{"formula": "gas-phase dissociative electron attachment e⁻ + InMe(OtBu) → InMe⁻ + OtBu", "xc": "B2GP-PLYP-D3(BJ)//ωB97X-D3(BJ)", "remark": "not checked against measurements", "0 K thermochemical threshold energy [eV]": 1.90}